Calculated properties

At the r2SCANh level, Y8Al16PN23 in No. 6 shows a magnetic moment of 0.0 μB per atom.
At the r²SCAN level, Hf6Hg4C5 in No. 164 shows a volume of 16 Å³ per atom.